amorphous 2:1:3 indium-gallium-zinc oxide, O atom (bonded to 2 Ga and 1 Zn; 3.52 Å from the defect) at interstitial H (charge -1; as H on metal; nearest metals Zn at 1.7 Å, Ga at 1.8 Å, In at 2.6 Å, Ga at 3.0 Å and Zn at 3.0 Å) / LAK on r²SCAN geometries (remark: such values missed their lab check; a learned potential made the glass; usually not the lowest form at this charge) / nuclear quadrupole coupling constant C_Q of ¹⁷O: 3.74 MHz
amorphous 10:1:1 indium-gallium-zinc oxide, O atom (bonded to 4 In; to 3 In without the defect; 3.32 Å from the defect) at an O vacancy holding one H (charge +1; as H on metal; the missing O was bonded to 2 In and 1 Ga; nearest metals Ga at 2.0 Å, In at 2.3 Å, In at 2.7 Å, Zn at 3.7 Å and Ga at 3.8 Å) / r²SCAN (remark: such values missed their lab check; a learned potential made the glass) / nuclear quadrupole coupling constant C_Q of ¹⁷O: 5.55 MHz / EFG tensor asymmetry: 0.69
amorphous 4:1:1 indium-gallium-zinc oxide, O atom (bonded to 2 In and 1 Ga; 2.90 Å from the defect) at an O vacancy holding one H (charge -1; as H on metal; the missing O was bonded to 3 In; nearest metals In at 1.4 Å, In at 2.2 Å, In at 2.6 Å, In at 3.6 Å and Ga at 3.8 Å) / r²SCAN (remark: such values missed their lab check; a learned potential made the glass; metals trap two of the electrons, and in HSE06 such forms are almost never as stable as charge +1; includes a lasting rearrangement of the glass) / nuclear quadrupole coupling constant C_Q of ¹⁷O: 5.63 MHz / EFG tensor asymmetry: 0.14
amorphous Ga-Zn mixed oxide with a molar Ga-to-Zn ratio of 1:2, O atom (bonded to 4 Zn at 1.85 to 2.48 Å), defect-free, quenched sample 4 / r²SCAN (remark: such values missed their lab check; a learned potential made the glass) / nuclear quadrupole coupling constant C_Q of ¹⁷O: 3.22 MHz / EFG tensor asymmetry: 0.68
amorphous In-Ga mixed oxide with a molar In-to-Ga ratio of 2:1, O atom (bonded to 3 In and 1 Ga; 3.19 Å from the defect) at an O vacancy (charge 0; the missing O was bonded to 2 In and 1 Ga; nearest metals In at 1.7 Å, Ga at 1.9 Å, In at 2.4 Å, In at 3.4 Å and In at 3.4 Å) / r²SCAN (remark: such values missed their lab check; a learned potential made the glass; it may ionize in a larger cell) / nuclear quadrupole coupling constant C_Q of ¹⁷O: 4.38 MHz / EFG tensor asymmetry: 0.62
amorphous Ga-Zn mixed oxide with a molar Ga-to-Zn ratio of 1:1, O atom (bonded to 1 Ga and 3 Zn; 3.46 Å from the defect) at interstitial H (charge -1; as H on metal; nearest metals Zn at 1.7 Å, Ga at 1.8 Å, Zn at 2.6 Å, Ga at 2.7 Å and Zn at 2.7 Å) / LAK on r²SCAN geometries (remark: such values missed their lab check; a learned potential made the glass; usually not the lowest form at this charge; the sign means little, as η is near 1) / nuclear quadrupole coupling constant C_Q of ¹⁷O: -2.70 MHz
amorphous In-Ga mixed oxide with a molar In-to-Ga ratio of 1:5, O atom (bonded to 1 In and 2 Ga; 3.64 Å from the defect) at interstitial H (charge -1; as H on metal; nearest metals Ga at 1.6 Å, Ga at 2.9 Å, In at 3.4 Å, In at 3.4 Å and Ga at 3.5 Å) / HSE06 on r²SCAN geometries (remark: such values missed their lab check; a learned potential made the glass; usually not the lowest form at this charge) / nuclear quadrupole coupling constant C_Q of ¹⁷O: 5.56 MHz
amorphous In-Ga-Zn oxide (In:Ga:Zn = 3:2:1), O atom (bonded to 2 Ga and 2 Zn; 2.71 Å from the defect) at interstitial H (charge +1; as a hydroxyl; nearest metals Ga at 2.2 Å, Ga at 2.4 Å, Zn at 2.5 Å, In at 3.0 Å and In at 3.0 Å) / r²SCAN (remark: such values missed their lab check; a learned potential made the glass) / nuclear quadrupole coupling constant C_Q of ¹⁷O: 3.53 MHz / EFG tensor asymmetry: 0.66
amorphous 1:2:1 indium-gallium-zinc oxide, O atom (bonded to 2 Ga and 1 Zn; 2.85 Å from the defect) at interstitial H (charge -1; as H on metal; nearest metals Ga at 1.5 Å, Zn at 2.3 Å, Ga at 3.1 Å, Ga at 3.2 Å and Ga at 3.2 Å) / HSE06 on r²SCAN geometries (remark: such values missed their lab check; a learned potential made the glass; usually not the lowest form at this charge) / nuclear quadrupole coupling constant C_Q of ¹⁷O: 5.34 MHz
amorphous 1:4:1 indium-gallium-zinc oxide, O atom (bonded to 2 In and 1 Ga at 1.86 to 2.16 Å), defect-free, quenched sample 7 / r²SCAN (remark: such values missed their lab check; a learned potential made the glass) / nuclear quadrupole coupling constant C_Q of ¹⁷O: 5.54 MHz / EFG tensor asymmetry: 0.51
amorphous 1:1:4 indium-gallium-zinc oxide, O atom (bonded to 4 Zn; 2.99 Å from the defect) at interstitial H (charge -1; as a hydroxyl; nearest metals Zn at 2.3 Å, Zn at 2.5 Å, Zn at 2.5 Å, Zn at 2.6 Å and Zn at 2.9 Å) / HSE06 on r²SCAN geometries (remark: such values missed their lab check; a learned potential made the glass; metals trap two of the electrons, and in HSE06 such forms are almost never as stable as charge +1; includes a lasting rearrangement of the glass) / nuclear quadrupole coupling constant C_Q of ¹⁷O: -1.27 MHz
amorphous In-Zn mixed oxide with a molar In-to-Zn ratio of 2:1, O atom (neighbours In at 2.04 Å (which has 5 O), In at 2.10 Å (5 O), In at 2.20 Å (5 O); 2.56 Å from the defect) at an O vacancy holding one H (charge +1; as H on metal; the missing O was bonded to 3 In and 1 Zn; nearest metals In at 2.3 Å, In at 2.4 Å, In at 2.4 Å, Zn at 2.7 Å and In at 2.9 Å) / LAK on r²SCAN geometries (remark: such values missed their lab check; a learned potential made the glass; the structure isn't a minimum in HSE06; includes a lasting rearrangement of the glass) / nuclear quadrupole coupling constant C_Q of ¹⁷O: 3.63 MHz / EFG tensor asymmetry: 0.31
amorphous In-Ga oxide (In:Ga = 1:1), O atom (bonded to 1 In and 2 Ga; 1.79 Å from the defect) at an O vacancy with one H 2.4 Å away (charge -1; as H on metal; the missing O was bonded to 1 In and 2 Ga; the metals nearest to the vacant site are Ga at 1.3 Å, In at 1.9 Å, Ga at 2.2 Å, Ga at 3.6 Å and In at 3.6 Å) / r²SCAN (remark: such values missed their lab check; a learned potential made the glass; metals trap two of the electrons, and in HSE06 such forms are almost never as stable as charge +1) / nuclear quadrupole coupling constant C_Q of ¹⁷O: 5.27 MHz / EFG tensor asymmetry: 0.68
amorphous In-Ga mixed oxide with a molar In-to-Ga ratio of 1:2, O atom (bonded to 2 In and 1 Ga; 3.53 Å from the defect) at an O vacancy (charge +2; the missing O was bonded to 1 In and 2 Ga; nearest metals Ga at 2.4 Å, In at 2.5 Å, Ga at 2.5 Å, In at 3.1 Å and Ga at 3.6 Å) / r²SCAN (remark: such values missed their lab check; a learned potential made the glass; includes a lasting rearrangement of the glass) / nuclear quadrupole coupling constant C_Q of ¹⁷O: 5.40 MHz / EFG tensor asymmetry: 0.36
amorphous In-Ga mixed oxide with a molar In-to-Ga ratio of 3:1, O atom (bonded to 2 In and 1 Ga at 1.82 to 2.15 Å), defect-free, quenched sample 6 / HSE06 on r²SCAN geometries (remark: such values missed their lab check; a learned potential made the glass) / nuclear quadrupole coupling constant C_Q of ¹⁷O: 5.70 MHz
Ga₂O₃ in the amorphous state, O atom (bonded to 3 Ga; 2.90 Å from the defect) at an O vacancy holding one H (charge -1; as H on metal; the missing O was bonded to 3 Ga; nearest metals Ga at 2.0 Å, Ga at 2.0 Å, Ga at 2.6 Å, Ga at 2.7 Å and Ga at 3.0 Å) / HSE06 on r²SCAN geometries (remark: such values missed their lab check; a learned potential made the glass; metals trap two of the electrons) / nuclear quadrupole coupling constant C_Q of ¹⁷O: 4.29 MHz
a-InGaZnO₄ (cooling rate 270 K/ps), O atom (bonded to 1 Ga and 3 Zn; to 1 Ga and 2 Zn without the defect; 3.19 Å from the defect) at an O vacancy with one H 4.0 Å away (charge +1; as H on metal; the missing O was bonded to 1 In and 2 Zn; the metals nearest to the vacant site are Zn at 1.8 Å, In at 2.2 Å, Zn at 2.3 Å, In at 2.8 Å and Ga at 3.1 Å) / r²SCAN (remark: such values missed their lab check; a learned potential made the glass; includes a lasting rearrangement of the glass) / nuclear quadrupole coupling constant C_Q of ¹⁷O: -3.79 MHz / EFG tensor asymmetry: 0.50
amorphous In-Zn mixed oxide with a molar In-to-Zn ratio of 1:2, O atom (bonded to 4 Zn; 3.92 Å from the defect) at interstitial H (charge +1; as a hydroxyl; nearest metals Zn at 2.3 Å, Zn at 2.5 Å, Zn at 2.5 Å, In at 2.6 Å and Zn at 2.7 Å) / HSE06 on r²SCAN geometries (remark: such values missed their lab check; a learned potential made the glass) / nuclear quadrupole coupling constant C_Q of ¹⁷O: 1.26 MHz
amorphous 2:1:2 indium-gallium-zinc oxide, O atom (bonded to 2 In, 1 Ga and 1 Zn at 2.01 to 2.27 Å), defect-free, quenched sample 5 / HSE06 on r²SCAN geometries (remark: such values missed their lab check; a learned potential made the glass; the sign means little, as η is near 1) / nuclear quadrupole coupling constant C_Q of ¹⁷O: -2.15 MHz
amorphous Ga-Zn mixed oxide with a molar Ga-to-Zn ratio of 5:1, O atom (bonded to 2 Ga at 1.79 to 1.81 Å), defect-free, quenched sample 3 / r²SCAN (remark: such values missed their lab check; a learned potential made the glass) / nuclear quadrupole coupling constant C_Q of ¹⁷O: -5.54 MHz / EFG tensor asymmetry: 0.71
amorphous In-Zn mixed oxide with a molar In-to-Zn ratio of 1:5, O atom (bonded to 4 Zn; 3.11 Å from the defect) at interstitial H (charge -1; as a hydroxyl; nearest metals Zn at 2.4 Å, Zn at 2.5 Å, Zn at 2.7 Å, Zn at 2.8 Å and Zn at 2.8 Å) / LAK on r²SCAN geometries (remark: such values missed their lab check; a learned potential made the glass; it may ionize in a larger cell; metals trap two of the electrons, and in HSE06 such forms are almost never as stable as charge +1) / nuclear quadrupole coupling constant C_Q of ¹⁷O: -2.46 MHz
amorphous In-Zn mixed oxide with a molar In-to-Zn ratio of 1:3, O atom (neighbours In at 2.16 Å (which has 5 O), In at 2.21 Å (5 O), In at 2.32 Å (5 O), Zn at 2.48 Å (5 O); 1.65 Å from the defect) at an O vacancy (charge +2; the missing O was bonded to 3 In and 1 Zn; nearest metals In at 2.0 Å, Zn at 2.3 Å, In at 2.4 Å, In at 2.7 Å and In at 3.5 Å) / LAK on r²SCAN geometries (remark: such values missed their lab check; a learned potential made the glass; includes a lasting rearrangement of the glass) / nuclear quadrupole coupling constant C_Q of ¹⁷O: -2.30 MHz / EFG tensor asymmetry: 0.19
amorphous Ga-Zn mixed oxide with a molar Ga-to-Zn ratio of 2:1, O atom (bonded to 3 Ga; 2.79 Å from the defect) at interstitial H (charge -1; as H on metal; nearest metals Ga at 1.6 Å, Ga at 2.5 Å, Ga at 2.9 Å, Ga at 3.0 Å and Ga at 3.2 Å) / HSE06 on r²SCAN geometries (remark: such values missed their lab check; a learned potential made the glass; usually not the lowest form at this charge) / nuclear quadrupole coupling constant C_Q of ¹⁷O: 6.03 MHz
amorphous 3:1:1 indium-gallium-zinc oxide, O atom (bonded to 2 In, 1 Ga and 1 Zn; 3.65 Å from the defect) at interstitial H (charge +1; as a hydroxyl; nearest metals In at 2.6 Å, In at 2.6 Å, In at 2.6 Å, Ga at 2.7 Å and In at 2.8 Å) / HSE06 on r²SCAN geometries (remark: such values missed their lab check; a learned potential made the glass; includes a lasting rearrangement of the glass) / nuclear quadrupole coupling constant C_Q of ¹⁷O: 2.28 MHz